First-principles data

r²SCAN+rVV10 gives chalcopyrite SnBeAs₂ a net magnetization of 0.00 μB/atom.

Experiment gives Mg3As2 (phase not stated) a density of 3.148 g/cm³ (298 K). r2SCAN meta-GGA gives β-Mg₃As₂ in P-3m1 a calculated density of 3.49 g cm⁻³.

r2SCAN meta-GGA gives Na2Th5(CN2)2N6 in P-3m1 an atomic volume of 16.1 Å^3/atom.

r²SCAN+rVV10 predicts that BaBe3Se4 in C2/m has a calculated density of 4.52 g cm⁻³ and an E_coh per atom of 4.31 eV per atom.

the study of a defect (r²SCAN+rVV10, against HSE06's band edges) gives a H interstitial (Hᵢ) in K₃RbS₄ in C2 a defect formation energy (DFE) with EF at the center of the band gap, under defect-favoring growth conditions of 1.03 eV.

r²SCAN, for its lowest face gives Hf₁₁GaN₁₂ in P-62m an E_surf of 0.73 J/m2 and a Φ of 5.76 eV.

HSE (33% exact exchange) gives SnS:Na ([Na] = 10^18.6 cm⁻³, growth temperature 300 °C, anion share 1) an acceptor level above the valence band maximum of 0.00140 eV.

r²SCAN solubility by mass action in a pair-diffusion simulation predicts that the junction formed from 60 nm of Si containing 4×10²⁰ P atoms/cm³ over 1×10¹⁸ B atoms/cm³ by a drive-in of 0.001 s at 1250 °C with the interstitial density multiplied by 0.62 has an active dopant concentration at the surface of 29.9 10¹⁹ cm⁻³.

r²SCAN+rVV10 predicts that Rh₃Ru₃Na₂P₅ in I-4m2 has a net magnetization of 0.00 μB/atom.

r2SCAN meta-GGA predicts that TaSn₂InO₈ in C2/m has a formation enthalpy of -2.22 eV per atom.

HSE06 hybrid DFT gives KYZnTe3 in Cmcm a theoretical lowest direct bandgap of 2.13 eV.

PBE activation and segregation energies in a Korhonen-type stress, solute and void model predicts that Cu with 0.18% Zr, 80 nm grains and Σ5(310) boundaries has a log₁₀ of the lifetime τ in hours of 6.36.

DFT (PBE) gives FeY₂ in I4/mcm a net magnetization of 0.00 μB/atom.

DFT (PBE) gives PbLa₃ in Pm-3m a formation enthalpy of -0.38 eV per atom.

r2SCAN meta-GGA gives a (10-13)-oriented surface of PtAcSi in P6₃/mmc a surface energy σ of 1.16 J/m2.

r2SCAN meta-GGA gives ZnLiRbO₂ in C2/m a formation enthalpy of -1.68 eV per atom.